[VO₂(C₂H₅NO₂)₂(H₂O)]+ in aqueous media, trigonal bipyramidal, singlet, ligand bound by 2 carboxyl O, protonated at amine N ×2; ligand, in any protonation state: glycinate by ωB97M-V/SMD//B3LYP-D4 with no outer waters → intrinsic atomic orbital partial charge on vanadium 1.41 e, mean intrinsic atomic orbital charge per glycinate ligand 0.34 e, average partial charge on an oxo oxygen atom from intrinsic atomic orbital analysis -0.61 e, aqua ligand charge (IAO) 0.12 e, IAO partial charge of the most positively charged hydrogen atom 0.435 e